First-principles data

formula  space group  system  functional  remark  result
PdCu2Sn4  #166  (10-11) surface, 7.3-Å-thick slab  rMS-RPBEl  doubtful: it includes the strain energy of another functional's geometry  specific surface energy 0.65 J/m²
AlGaTiO5  #36  -  PBEsol  -  calculated electronic band gap 3.11 eV
CsCdTlCl6  #149  neutral Kr interstitial defect (Kr_i), 27-site supercell  PBEsol  -  calculated largest gap near EF 2.464 eV; calculated electronic gap between occupied and empty levels 2.464 eV
Ca2Fe2Ge2N  #12  (010) surface, 9.8-Å-thick slab  WC  -  WF 3.41 eV
Ti4TaRu3Cu2  #8  neutral Ta antisite on the Ti site (Ta_Ti) (site 4 of 4), 30-site supercell  r²SCAN+SOC  -  electronic DOS in a window of about ±0.4 eV centered on the Fermi energy 0.598 states/eV per atom
HfTi4C5  #87  (100) surface, 10.3-Å-thick slab  r2SCAN  -  WF 4.15 eV
Na3NbSe4  #217  (001) surface, 7.4-Å-thick slab  HSE06  -  mean nearest-neighbour (NN) spacing 2.618 angstrom; film thickness measured between the outermost atomic centers 7.672 angstrom; separation of the closest pair of atoms 2.376 angstrom
ZnReF6  #148  -  r2SCAN  -  calculated largest gap near EF 2.758 eV; calculated electronic gap between occupied and empty levels 2.426 eV
LaYAsSb  R3m  neutral Sb interstitial, 28-atom cell  r2SCAN  -  maximum atomic displacement in the host lattice 3.209 angstrom
zeta-Fe2N-type CV2  -  (001) surface, 7.5-Å-thick slab  r2SCAN  -  specific surface energy 3.41 J/m²
Ba2ZnSi2O7  C2/c  Rb substituting for Ba, 12.5% Rb  r²SCAN+rVV10  -  cell spin magnetic moment 1 μ_B; largest atomic spin magnetic moment 0.118 μ_B
Y4N2S2Se  #12  (010) surface, 5.7-Å-thick slab  HSE06  -  calculated direct band gap 1.779 eV
Ba2Ir2BSn2  C2/m  Pb substituting for Sn, 1 in 8  vdW-DF3-opt1  -  electronic DOS in a window of about ±0.4 eV centered on the Fermi energy 0.438 states/eV per atom
HfZrCoSi2  #119  -  PBEsol  -  electronic DOS in a window of about ±0.2 eV centered on the Fermi energy 0.809 states/eV per atom; spin polarization ratio near the Fermi energy 31.20 %; Voigt–Reuss–Hill shear modulus 38.09 GPa; E_Hill 105.3 GPa; elastic stiffness c11 196.3 GPa; elastic stiffness c12 125.0 GPa
MoVC2  #164  (10-10) surface, 12.4-Å-thick slab  r2SCAN  -  WF 4.58 eV
CdSnSb2  I-42d  (110) surface, 9.2 Å film  HISS+SOC  -  calculated electronic band gap 0.75 eV
CaSb2O4  #12  2D form, 2 layers thick  r²SCAN+rVV10  -  ionization energy 5.25 eV
MgSc2CSb  P2/m  B substituting for C, 1 in 6  HSE06  -  electronic DOS in a window of about ±0.4 eV centered on the Fermi energy 0.285 states/eV per atom
Ag2AlF5  #71  (010) surface, 14.0-Å-thick slab  AM05  -  ionization energy 6.75 eV
Pb2RuBiO6  -  film, in (001) orientation,, around 8 Å in thickness, indices relative to the ordered structure's axes, outermost Pb exchanged for Ba  LDA  -  WF 2.67 eV
La4As3Se  P2/c  neutral As vacancy (site 2 of 3), 32-atom cell, from the pure elements  r2SCAN  -  formation energy 4.39 eV
ZrNb3CN3  P3m1  -  LDA  -  electronic DOS in a window of about ±0.4 eV centered on the Fermi energy 0.385 states/eV per atom
ZrNi8Zn3  P3m1  neutral Zn vacancy (next to 12 Ni and 4 Zn), 36-atom cell, from the pure elements  r2SCAN  -  formation energy 1.91 eV
Mg2Zn3S4Se  #8  neutral S vacancy (V_S) (site 3 of 4), 30-atom cell, chemical potentials of the pure elements  vdW-DF-cx  doubtful: it includes the strain energy of another functional's geometry  formation energy 4.06 eV